Computed values

We ran r2SCAN on HSE06 geometries on the point defect V_Al in wurtzite AlN (charge -2, spin 1/2, about Cs symmetry, nucleus: Al with 4 N at 1.87 to 1.90 Å, 1.87 Å from the atom with the most spin, mean of 2 alike) (remark: the isotropic part lacks core polarization) and found that its isotropic component of the aluminum-27 hyperfine interaction is -28.8 MHz and its ²⁷Al anisotropic hyperfine constant b (A∥ = a + 2b) is 0.92 MHz.
When a C atom (bonded to H, O and 2 C) of intact adsorbed AlMe2(OiPr) on bare Ru(0001) slab (coverage 0.99 per nm²) is calculated with r2SCAN+rVV10 (remark: at best metastable, as a reacted form is lower), the interatomic distance between bonded C and H atoms is 1.12 Å, the interatomic distance between bonded C and O atoms is 1.43 Å, the C-C bond distance is 1.51 Å and the vertical distance above the highest heavy atom of the adsorbate-free surface is 2.9 Å.
When NaSi₆ [Cmcm, #63] (r2SCAN structure, axes a < b < c) is calculated with HSE06 + Boltzmann transport with a constant mean free path (remark: the same calculation in r2SCAN missed its lab check; so anisotropic that a polycrystal's value can lie far from the mean), the apparent carrier density 1/(e·abs(⟨R_H⟩)) at 295 K is 0.977 ×10²² cm⁻³ and the Hall mobility at 295 K divided by the mean free path in nm is 2.71 cm²/Vs.
We ran DFT (PBEsol) on Sn solute atom in the Σ7 (321)/[1̄11] symmetric tilt GB in face-centred cubic Au (one solute atom per 0.95 nm²) (remark: the same calculation in r2SCAN missed its lab check) and found that its segregation energy at the preferred site with respect to the substitutional position in bulk Au (negative = exothermic) is -0.52 eV.